Calculated properties

r2SCAN predicts that an In substitutional on Sn (InSn) in cubic Ti2NbSn in Fm-3m (1 out of 8) has a unit-cell edge length a of 6.577 Å, an average nearest-neighbor distance at the 8-coordinate dopant site of 2.843 Å and a per-atom volume change ΔV/V0 of 0.130 %.

r2SCAN predicts that a S substitutional on Sb (SSb) (8-fold site) in monoclinic BaSnZnSb2 in Cc (1 out of 12) has a unit-cell edge length a of 4.781 Å, a lattice constant b of 17.74 Å, a lattice parameter c of 7.434 Å, an average nearest-neighbor distance at the 8-coordinate dopant site of 3.214 Å and a per-atom volume change ΔV/V0 of -0.790 %.

r2SCAN+rVV10 predicts that monoclinic MoSn4S10 in C2/m has a unit-cell edge length a of 6.321 Å, a lattice constant b of 18.30 Å, a lattice parameter c of 5.820 Å, a crystallographic density Dx of 4.397 g/cc, an avg. NN distance rNN of 2.519 Å and an angle between the a and c axes of the conventional cell of 90.05 °.

r2SCAN gives a Ga substitutional on B (GaB) (site 1 of 3) in hP12-tungsten diboride in P63/mmc (12.5% Ga substitution) a unit-cell edge length a of 3.009 Å, a lattice parameter c of 15.55 Å and a per-atom volume change ΔV/V0 of 11.27 %.

HSE06 gives monoclinic ordered Cd0.25Zn0.75Te in Cm a unit-cell edge length a of 14.66 Å, a lattice constant b of 4.412 Å, a lattice parameter c of 7.664 Å, a crystallographic density Dx of 5.571 g/cc, an avg. NN distance rNN of 2.678 Å and an angle between the a and c axes of the conventional cell of 99.92 °.

r2SCAN predicts that orthorhombic SrPtAl2Si in Fmm2 has a unit-cell edge length a of 5.982 Å, a lattice constant b of 5.983 Å, a lattice parameter c of 10.96 Å, a crystallographic density Dx of 6.173 g/cc, an avg. NN distance rNN of 2.635 Å and an Al–neighbour distance averaged over the 8 closest atoms of 2.791 Å.

r2SCAN gives a Bi substitutional on Ge (BiGe) in cubic La4Ge3 in I-43d (1 out of 12) a unit-cell edge length a of 9.439 Å, an average nearest-neighbor distance at the 8-coordinate dopant site of 3.371 Å and a per-atom volume change ΔV/V0 of 1.406 %.

r2SCAN predicts that a Fe substitutional on Cr (Fe_Cr) in tetragonal V3Cr in P4/mmm (1 out of 8) has a unit-cell edge length a of 2.918 Å, a lattice parameter c of 5.944 Å, an average nearest-neighbor distance at the 8-coordinate dopant site of 2.502 Å and a per-atom volume change ΔV/V0 of -0.511 %.

PBEsol predicts that monoclinic KEuSiS4 in P21/m has a unit-cell edge length a of 6.591 Å, a lattice constant b of 6.099 Å and a lattice parameter c of 8.767 Å.

r2SCAN+rVV10 gives an O substitutional on F (OF) in monoclinic SnFBr in P21/m (1 out of 12) a unit-cell edge length a of 6.283 Å, a lattice constant b of 4.368 Å, a lattice parameter c of 6.118 Å, an average nearest-neighbor distance at the 5-coordinate dopant site of 2.294 Å and a per-atom volume change ΔV/V0 of -0.565 %.

HSE06 predicts that monoclinic MgCdZn3Te5 in Cm has a unit-cell edge length a of 14.72 Å, a lattice constant b of 4.437 Å, a lattice parameter c of 10.92 Å, a crystallographic density Dx of 5.179 g/cc, an avg. NN distance rNN of 2.694 Å and an angle between the a and c axes of the conventional cell of 119.2 °.

HSE06 gives triclinic K2PbSSe in P-1 a unit-cell edge length a of 4.365 Å, a lattice constant b of 9.120 Å and a lattice parameter c of 9.586 Å.

r2SCAN gives a Si substitutional on Sn (SiSn) (5-fold site) in monoclinic Sr4Sn4O11 in Pm (1 out of 8) a unit-cell edge length a of 5.888 Å, a lattice constant b of 7.914 Å, a lattice parameter c of 5.817 Å, an average nearest-neighbor distance at the 5-coordinate dopant site of 1.906 Å and a per-atom volume change ΔV/V0 of 1.910 %.

r2SCAN gives a Sn substitutional on Ga (SnGa) in tetragonal PtPdAgGa in P4mm (1 out of 8) a unit-cell edge length a of 2.946 Å, a lattice parameter c of 7.154 Å, an average nearest-neighbor distance at the 12-coordinate dopant site of 2.772 Å and a per-atom volume change ΔV/V0 of 1.542 %.

r2SCAN predicts that cubic Ba2Ir3O9 in I23 has a unit-cell edge length a of 9.452 Å.

HSE06 predicts that monoclinic Ca2YAgSe4 in P2/m has a unit-cell edge length a of 7.148 Å, a lattice constant b of 4.165 Å, a lattice parameter c of 7.167 Å, a crystallographic density Dx of 4.891 g/cc, an avg. NN distance rNN of 2.896 Å and an angle between the a and c axes of the conventional cell of 109.4 °.

r2SCAN gives a H substitutional on O (HO) in cubic Sc3SnO in Pm-3m (1 out of 8) a unit-cell edge length a of 4.438 Å, an average nearest-neighbor distance at the 6-coordinate dopant site of 2.205 Å and a per-atom volume change ΔV/V0 of 0.267 %.

r2SCAN gives P substituting for Te in Sb3Te2 in R-3m (1 in 26) a unit-cell edge length a of 4.230 Å, a lattice parameter c of 30.84 Å, an average nearest-neighbor distance at the 6-coordinate dopant site of 3.169 Å and a per-atom volume change ΔV/V0 of -1.039 %.

PBEsol predicts that orthorhombic MnPd5 in Amm2 has a unit-cell edge length a of 4.470 Å, a lattice constant b of 8.179 Å and a lattice parameter c of 4.739 Å.

r2SCAN gives a sheet of YSiTe3 a unit-cell edge length a of 7.302 Å and a geometric thickness (center to center of the outermost atoms) of 3.853 Å.

r2SCAN predicts that Zn substituting for Al in NbRu3Al2 in P4/mmm (1 in 8) has a unit-cell edge length a of 3.078 Å, a lattice parameter c of 8.995 Å, an average nearest-neighbor distance at the 14-coordinate dopant site of 2.807 Å and a per-atom volume change ΔV/V0 of 0.017 %.

r2SCAN predicts that YPt2Pd3 in R-3m has a unit-cell edge length a of 5.659 Å, a lattice parameter c of 21.34 Å, a crystallographic density Dx of 13.44 g/cc, an avg. NN distance rNN of 2.804 Å and a minimum nearest-neighbour distance of 2.778 Å.

r2SCAN predicts that an Au substitutional on Hg (AuHg) in tetragonal CsLiHgTe2 in I-4m2 (1 out of 5) has a unit-cell edge length a of 4.623 Å, a lattice parameter c of 15.80 Å, an average nearest-neighbor distance at the 4-coordinate dopant site of 2.808 Å and a per-atom volume change ΔV/V0 of -1.657 %.

r2SCAN gives orthorhombic MgAg2Cu in Fmmm a unit-cell edge length a of 5.724 Å, a lattice constant b of 5.753 Å, a lattice parameter c of 7.760 Å, a crystallographic density Dx of 7.891 g/cc, an avg. NN distance rNN of 2.807 Å and an Ag–neighbour distance averaged over the 12 closest atoms of 2.828 Å.